Calculated properties

* Zn2SiO4-II: AM05 theoretical width of the largest electronic gap close to EF 2.755 eV, theoretical energy of the lowest unoccupied state relative to the highest occupied state 2.755 eV; vs observed: Zn2SiO4 (willemite, R-3): band gap = 5.4 eV
* tetragonal WZrK2O6 [P4/mmm]: PBE (remark: doubtful) DOS within ~0.4 eV of EF 0.079 states/eV per atom